DFT results

| Formula | Case | Method | Remark | Thermodynamic charge-state transition energy (+1/0) from the valence band top of In₀.₅Ga₀.₅As [eV] |
|---|---|---|---|---|
| As replacing Al near the interface between an Al₂O₃ overlayer and cation-terminated In₀.₅Ga₀.₅As(001) | 3.2 Å into the amorphous Al2O3 from interface 1, the upper cation-terminated (001) face of In0.5Ga0.5As against Al2O3, at a site bonded to 4 O | HISS | one site in one model; one charge is only metastable; not converged with the cell's size; the same calculation in HSE06 missed its lab check | -1.11 |